PBEsol ΔSCF on r2SCAN+rVV10 geometries gives a surface O atom (bonded to H and Si, and to Hf of the adsorbate; donating an H bond to O; level with the adsorbate-free surface's top heavy atom) beside the adsorbed product of the step O-Hf(NEtMe)3* + N2H4 → O-Hf(NEtMe)2(NHNH2)* + HNEtMe (earlier: Hf(NEtMe)4 binds at O-H and loses NEtMe as HNEtMe) on silanol-terminated SiO2 (α-cristobalite, (101) face) with 4.9 single ≡Si–OH sites per nm² (adsorbate coverage of 0.61 per nm²) (remark: its lab check passed, but had no case like this; the product may have lower forms) an EB(O 1s) (adsorbate-free surface E_vac = 0, calibrated to one experimental line) of 538.42 eV and an O 1s binding energy shift relative to the substrate peak of 0.48 eV.